{"formula": "C₂Hf₂NNb", "sg": "P3m1", "case": "at the lattice parameters of Hf₂ZrC₂N", "xc": "PBEsol", "ρλ product along [001] [10⁻¹⁶ Ω m²]": 21.43}